Computed values

compound  theory  remark  common logarithm of the limiting high-pressure reaction probability per collision at 100 °C  common logarithm of the limiting high-pressure reaction probability per collision at 200 °C  common logarithm of the limiting high-pressure reaction probability per collision at 300 °C  common logarithm of the limiting high-pressure reaction probability per collision at 400 °C
gas-phase silylation reaction SiH(CH3)3 + Si2H6 → CH3Si(CH3)2SiH3 + SiH4  transition-state theory with Eckart tunneling on ωB97M-V//ωB97X-D3(BJ)  not checked against measurements  -42.8  -34.9  -29.7  -26.1